amorphous In-Ga-Zn-O (In:Ga:Zn = 5:1:3), In atom (bonded to 5 O at 2.06 to 2.30 Å), defect-free, melt-quenched sample 1 / LAK on r2SCAN geometries (remark: such values missed their lab check, which had only other elements; a learned potential made the glass) / quadrupole coupling C_Q of ¹¹⁵In: -228 MHz